Q: What does r2SCAN give for GaNbPd$_{2}$ (P4/mmm)?
A: The volume-normalized absorption cross section of a small nanosphere in water (400–700 nm) is 17 μm²/μm³ and the volume-normalized absorption cross section of a small nanosphere in water (700–1350 nm) is 5.3 μm²/μm³.

Q: What does r2SCAN give for RhNiNb (Amm2)?
A: The volume-normalized absorption cross section of a small nanosphere in water (400–700 nm) is 8.1 μm²/μm³ and the volume-normalized absorption cross section of a small nanosphere in water (700–1350 nm) is 3.7 μm²/μm³.

Task: estimate the r2SCAN result for CoTi$_{2}$P (P2$_{1}$/m).
Answer: volume-normalized absorption cross section of a small nanosphere in water (400–700 nm) 12 μm²/μm³ and volume-normalized absorption cross section of a small nanosphere in water (700–1350 nm) 5.0 μm²/μm³

Task: estimate the r2SCAN+rVV10 result for W$_{2}$TiSe$_{2}$S$_{4}$ (P3m1).
Answer: volume-normalized absorption cross section of a small nanosphere in water (400–700 nm) 4.3 μm²/μm³ and volume-normalized absorption cross section of a small nanosphere in water (700–1350 nm) 2.3 μm²/μm³

Task: estimate the r2SCAN result for Mg$_{2}$ScSb (P4/mmm).
Answer: volume-normalized absorption cross section of a small nanosphere in water (400–700 nm) 16 μm²/μm³ and volume-normalized absorption cross section of a small nanosphere in water (700–1350 nm) 8.4 μm²/μm³

Q: What does r2SCAN give for Ir$_{2}$Nb$_{5}$Ta$_{5}$ (C2/m)?
A: The volume-normalized absorption cross section of a small nanosphere in water (400–700 nm) is 12 μm²/μm³ and the volume-normalized absorption cross section of a small nanosphere in water (700–1350 nm) is 3.2 μm²/μm³.

Q: What does r2SCAN+rVV10 give for Y3GaTe2 (Immm)?
A: The volume-normalized absorption cross section of a small nanosphere in water (400–700 nm) is 17 μm²/μm³ and the volume-normalized absorption cross section of a small nanosphere in water (700–1350 nm) is 8.4 μm²/μm³.

Q: What does r2SCAN give for RuCo$_{3}$La$_{2}$P$_{4}$ (P-4m2)?
A: The volume-normalized absorption cross section of a small nanosphere in water (400–700 nm) is 16 μm²/μm³ and the volume-normalized absorption cross section of a small nanosphere in water (700–1350 nm) is 5.5 μm²/μm³.

Q: What does r2SCAN give for Zn$_{3}$IrLa$_{3}$ (C2/m)?
A: The volume-normalized absorption cross section of a small nanosphere in water (400–700 nm) is 19 μm²/μm³ and the volume-normalized absorption cross section of a small nanosphere in water (700–1350 nm) is 5.5 μm²/μm³.

Q: What does r2SCAN give for Y2RhIr (P4/mmm)?
A: The volume-normalized absorption cross section of a small nanosphere in water (400–700 nm) is 25 μm²/μm³ and the volume-normalized absorption cross section of a small nanosphere in water (700–1350 nm) is 5.2 μm²/μm³.

Q: What does r2SCAN give for ZnPdHf$_{4}$ (Cmmm)?
A: The volume-normalized absorption cross section of a small nanosphere in water (400–700 nm) is 12 μm²/μm³ and the volume-normalized absorption cross section of a small nanosphere in water (700–1350 nm) is 5.1 μm²/μm³.

Task: estimate the r2SCAN result for ZnPt$_{3}$Rh (Cmcm).
Answer: volume-normalized absorption cross section of a small nanosphere in water (400–700 nm) 11 μm²/μm³ and volume-normalized absorption cross section of a small nanosphere in water (700–1350 nm) 2.8 μm²/μm³

Q: What does r2SCAN give for Rh$_{4}$YCa$_{2}$Sb$_{3}$ (P-4m2)?
A: The volume-normalized absorption cross section of a small nanosphere in water (400–700 nm) is 17 μm²/μm³ and the volume-normalized absorption cross section of a small nanosphere in water (700–1350 nm) is 7.1 μm²/μm³.

Task: estimate the r2SCAN result for Zr6C3ON2 (C2/m).
Answer: volume-normalized absorption cross section of a small nanosphere in water (400–700 nm) 32 μm²/μm³ and volume-normalized absorption cross section of a small nanosphere in water (700–1350 nm) 5.4 μm²/μm³

Task: estimate the r2SCAN+rVV10 result for SbTe$_{3}$ (C2/m).
Answer: volume-normalized absorption cross section of a small nanosphere in water (400–700 nm) 4.5 μm²/μm³ and volume-normalized absorption cross section of a small nanosphere in water (700–1350 nm) 0.54 μm²/μm³